r2SCAN run on InS, sheet finished: electron affinity = 4.21 eV